First-principles data

| crystal | system | method | remark | molecular E_ads, negative for exothermic adsorption [eV] |
|---|---|---|---|---|
| W(110) (clean surface) | bis(cyclopentadienyl)dimethylhafnium adsorbed on a full inhibitor layer of butylphosphonic acid (bound by BuPO3H2 → PC4H10O3* + ½ H2; 5.4 per nm²), in-plane cell area 1.48 nm² | rev-vdW-DF2//r²SCAN+rVV10 | not checked against measurements | -0.53 |
| amorphous SiO2 with 4.1 OH per nm² | (cyclopentadienyl)tris(dimethylamido)hafnium adsorbed on a full inhibitor layer of pivalic acid (bound by tBuCOOH + OH* → C5H9O2* + H2O; 2.8 per nm²), less one molecule per cell,, 1.45 nm² cell | r²SCAN+rVV10 | not checked against measurements; one patch of a glass that a learned potential made; the slab has a lower form | -1.01 |
| clean (001) surface of C54-type TiSi₂ | bis(dimethylamino)dimethylsilane adsorbed, in-plane cell area 1.57 nm² | optB88-vdW//r²SCAN+rVV10 | not checked against measurements; the slab has a lower form | -1.32 |
| a-HfO₂ with a surface OH coverage of 6.7 per nm² | (cyclopentadienyl)trimethoxohafnium adsorbed on a full inhibitor layer of bis(dimethylamino)dimethylsilane (bound by SiMe2(NMe2)2 + H* → SiC4H12N* + C2H7N; 1.7 per nm²), in-plane cell area 1.19 nm² | ωB97M-V//r²SCAN+rVV10 | not checked against measurements; one patch of a glass that a learned potential made | -0.95 |
| Ru(0001) (clean surface) | dichlorobis(cyclopentadienyl)hafnium adsorbed on a full inhibitor layer of aniline (bound by aniline → C6H6N* + ½ H2; 1.9 per nm²), less one molecule per cell,, in-plane cell area 1.57 nm² | r²SCAN+rVV10 | not checked against measurements | -1.68 |
| amorphous Si3N4 with 4.3 NH2 and 4.3 NH per nm² | MoO2Cl2 adsorbed on a full inhibitor layer of phenol (bound by phenol → C6H5O* + H*; 1.7 per nm²), less one molecule per cell,, 1.16 nm² cell | HSE06-D3(BJ)//r²SCAN+rVV10 | not checked against measurements; one patch of a glass that a learned potential made; the slab has a lower form | -1.71 |
| model native oxide of W: a-WO₃, 4.1 OH nm⁻² | bis(cyclopentadienyl)ruthenium adsorbed, in-plane cell area 1.46 nm² | HSE06-D3(BJ)//r²SCAN+rVV10 | not checked against measurements; one patch of a glass that a learned potential made | -0.90 |
| Mo(110) (clean surface) | MoOCl4 adsorbed on a full inhibitor layer of butanal (bound by butanal → C4H7O* + ½ H2; 5.9 per nm²), less one molecule per cell,, in-plane cell area 1.54 nm² | rev-vdW-DF2//r²SCAN+rVV10 | not checked against measurements; it binds more strongly between the inhibitors; the adsorbed precursor is ionized, so this holds only at about one per cell | -1.57 |
| TiN (100), bare | dicarbonyl(methylcyclopentadienyl)(nitrosyl)molybdenum adsorbed on a full inhibitor layer of acetylacetone (enol) (bound by Hacac → C5H7O2* + ½ H2; 3.4 per nm²), less one molecule per cell,, in-plane cell area 1.78 nm² | rev-vdW-DF2//r²SCAN+rVV10 | not checked against measurements; it binds more strongly between the inhibitors | -0.45 |
| a-TiO₂ with a surface OH coverage of 4.1 per nm² | acetic acid adsorbed, in-plane cell area 1.46 nm² | optB88-vdW//r²SCAN+rVV10 | not checked against measurements; one patch of a glass that a learned potential made | -1.28 |
| Si(100)-(2×1) with two H per dimer, one on each dimer atom | Mo(CO)6 adsorbed, in-plane cell area 1.18 nm² | optB88-vdW//r²SCAN+rVV10 | not checked against measurements | -0.54 |
| amorphous Ta₂O₅ (4.7 OH/nm²) after the reaction Mo(CO)₆ → Mo(CO)₅* + CO | H2 adsorbed, in-plane cell area 1.27 nm² | HSE06-D3(BJ)//r²SCAN+rVV10 | not checked against measurements; one patch of a glass that a learned potential made; the slab has a lower form | -0.14 |
| Cu(111) (clean surface) | tetrakis(ethylmethylamido)hafnium adsorbed, in-plane cell area 1.48 nm² | optB88-vdW//r²SCAN+rVV10 | not checked against measurements | -1.54 |
| hydroxylated monoclinic ZrO₂(1̄11) with 4.5 bridging OH nm⁻² | tetrakis(dimethylamido)hafnium adsorbed on a full inhibitor layer of butylphosphonic acid (bound by BuPO3H2 + OH* → PC4H10O3* + H2O; 4.5 per nm²), in-plane cell area 1.33 nm² | HSE06-D3(BJ)//r²SCAN+rVV10 | not checked against measurements; the reference layer relaxed to a lower form | -0.74 |
| amorphous MoO3 with 4.1 OH per nm² (a model of molybdenum's native oxide) | MoCl5 adsorbed on a full inhibitor layer of 3-hexyne (bound by hexyne + H* → C6H11*; 2.7 per nm²), 1.46 nm² cell | HSE06-D3(BJ)//r²SCAN+rVV10 | not checked against measurements; one patch of a glass that a learned potential made | -0.68 |